First-principles data

HSE06 predicts that AuMgBa (P31m, No. 157) has a N(E) within ~0.4 eV of E_F of 0.593 states/eV per atom. HSE03 predicts that a Zr-for-Sc substitution in MgZn2-type Tc₂Sc (1-in-12 replacement) has a N(E) within ~0.4 eV of E_F of 0.677 states/eV per atom. PBEsol predicts that a Ni-for-Cr substitution in GaCr₂N (P6₃/mmc, No. 194) (1-in-16 replacement) (remark: doubtful: the cells may be in different spin or electronic states, so their differences needn't come from the stated change) has a N(E) within ~0.4 eV of E_F of 0.795 states/eV per atom, a degree of spin polarisation around E_F of 10.91 %, a M_tot per cell of 7.451 μ_B and a largest local magnetic moment (spin contribution) of 1.260 μ_B. r2SCAN gives a neutral Ga-on-Ru antisite in Ru2PtGa3 (P4/mmm) (24-atom cell) a N(E) within ~0.4 eV of E_F of 0.290 states/eV per atom. r2SCAN+D3(BJ) predicts that a S-for-P substitution in AsP (R3̄m, No. 166) (1-in-26 replacement) has a N(E) within ~0.4 eV of E_F of 0.177 states/eV per atom. AM05 predicts that Rh₅NiMg₅P (C2/m, No. 12) (close dopant pair) has a N(E) within ~0.4 eV of E_F of 0.335 states/eV per atom. HISS predicts that a neutral H interstitial defect in Al₂TiHf (P4/mmm, No. 123) (32 atoms/cell) has a N(E) within ~0.4 eV of E_F of 0.430 states/eV per atom. HISS gives a neutral Al vacancy (site 2 of 2) in Al₃Y₉N₂ (P3̄m1, No. 164) (28 atoms/cell) a N(E) within ~0.4 eV of E_F of 0.628 states/eV per atom. r2SCAN gives a Zn-for-Cu substitution in BiCuAu₅ (P4/mmm, No. 123) (1-in-4 replacement) a N(E) within ~0.4 eV of E_F of 0.345 states/eV per atom. OFR2 predicts that a neutral H interstitial in Li2WF6 (P-31m) (27-atom cell) (remark: doubtful: the average over energy may be far from the value at the Fermi level itself, and can even change the other way) has a N(E) within ~0.4 eV of E_F of 0.855 states/eV per atom. r2SCAN predicts that YRu2Ga2C (P4/mmm) has a N(E) within ~0.4 eV of E_F of 0.420 states/eV per atom. HSE06 predicts that AlCo₂Si₂ (P3̄m1, No. 164) has a N(E) within ~0.4 eV of E_F of 0.235 states/eV per atom. LDA gives a Mg-for-Ca substitution in Cu₂CaO₃ (Pmmn, No. 59) (1-in-8 replacement) a N(E) within ~0.4 eV of E_F of 0.280 states/eV per atom. r2SCAN+D3(BJ) predicts that Sn₈AuAg₂₃ (P4/mmm, No. 123) (remark: doubtful) has a N(E) within ~0.4 eV of E_F of 0.275 states/eV per atom. r2SCAN+D3(BJ)+SOC gives YPdGa2 (Cmcm) a N(E) within ~0.4 eV of E_F of 0.386 states/eV per atom. PBEsol gives Pd₃Co₁₁ (P3m1, No. 156) a N(E) within ~0.4 eV of E_F of 0.942 states/eV per atom, a degree of spin polarisation around E_F of -54.79 % and a largest local magnetic moment (spin contribution) of 1.783 μ_B.